Simulation summary

At the DFT-r2SCAN level, the (010) surface of Fe3Si4 (C2/m) (3.6 Å film) shows a work function of 4.44 eV.
According to DFT (LDA), magnesium replacing silver (Mg(Ag)) in monoclinic CsAgTeS₃ (#14) (on 1 of 4 sublattice sites) (remark: doubtful: it includes the strain energy of another functional's geometry) has a substitution energy of -1.98 eV.
At the MACE-MPA-0 (machine-learned potential) level, palladium replacing copper (Pd(Cu)) in hexagonal Cu₃Sn (#194) (on 1 of 18 sublattice sites) shows a substitution energy of -0.83 eV.
According to DFT-PBEsol, the (010) surface of Ga3Al2P4Sb (Cm) (7.9 Å film) (remark: doubtful: the cell isn't fully relaxed) has an electron affinity of 4.28 eV.